| Formula | Case | Method | Remark | Solute binding energy relative to a substitutional site in bulk Ru, negative if bound [eV] |
|---|---|---|---|---|
| Si-doped (10-12)[1-210] symmetric tilt GB in hcp Ru | substitutional at the most compressed Ru site, one solute per 0.69 nm² | DFT-r2SCAN | this method missed its lab check | -1.07 |